First-principles data

otherwise uncovered (110) surface of InAs, reaction Ga(CH3)2* → GaCH3* + CH3(g) (desorption of a radical) at a surface As atom, periodic surface cell, 1.57 nm²; rev-vdW-DF2//r²SCAN+rVV10 (remark: not checked against measurements; includes a rearrangement of the surface); desorption energy: 2.78 eV